DFT results

We ran DFT (r2SCAN) on Cu3Ni (space group Pm-3m) and found that its Raman efficiency of the strongest peak is 0 ×10⁻⁹ per cm per sr and its spectrally integrated Raman efficiency (all bands) is 0 ×10⁻⁹ per cm per sr.